Simulation summary

Compound & Symmetry & System & Theory & Result \\
\hline
monoclinic Ni5Pd3 & Pm, monoclinic & Pd-site Co (CoPd) (next to 4 Ni and 8 Pd), 16.7% Co-doped & GGA-PBEsol & density of states within about 0.4 eV of the Fermi level 1.566 states/eV per atom; spin polarisation near the Fermi level -68.40 %; net spin moment of the cell 10.27 μB; largest spin moment on one atom 1.929 μB \\
monoclinic NiPdPt6Si8 & Cm, monoclinic & - & revPBE & density of states within about 0.4 eV of the Fermi level 0.253 states/eV per atom \\
TaWO4 & Cmmm & neutral O vacancy (next to 1 Ta and 2 W), 24-atom cell & LAK & density of states within about 0.4 eV of the Fermi level 0.246 states/eV per atom \\
monoclinic CGe2Si3 & Cm, monoclinic & Ge-site As (AsGe) (site 4 of 4), 25% As-doped & r2SCAN+SOC & density of states within about 0.4 eV of the Fermi level 0.171 states/eV per atom \\
trigonal C4Si3Ta & P3m1, trigonal & - & GGA-PBE & density of states within about 0.4 eV of the Fermi level 0.282 states/eV per atom \\
monoclinic Al6CuIrMo & Cm, monoclinic & Cu-site Au (AuCu), 1 in every 4 substituted & GGA-PBEsol & density of states within about 0.4 eV of the Fermi level 0.444 states/eV per atom \\
ScNi2 & Fd-3m & neutral N interstitial, 24-atom cell & LDA & density of states within about 0.4 eV of the Fermi level 0.688 states/eV per atom \\
tetragonal HfO8WZr2 & P-4m2, tetragonal & - & LDA & density of states within about 0.4 eV of the Fermi level 0.288 states/eV per atom; energy of mixing from Hf3WO8 and Zr3WO8 in the P-4m2 structure -0.615 meV/atom \\
infinite-layer CaCuO2 & - & - & GGA-PBE & density of states within about 0.4 eV of the Fermi level 0.189 states/eV per atom \\
cubic Ag2InLa & Fm-3m, cubic & - & GGA-PBEsol & density of states within about 0.4 eV of the Fermi level 0.453 states/eV per atom \\
MoGeSi & I4mm & - & LDA & density of states within about 0.4 eV of the Fermi level 0.204 states/eV per atom \\
cubic NbTa3 & Fm-3m, cubic & - & GGA-PBEsol & density of states within about 0.4 eV of the Fermi level 1.294 states/eV per atom; highest zone-centre vibration of the computed cell 191.1 cm⁻¹; energy of mixing from Nb and Ta in the Im-3m structure -0.777 meV/atom \\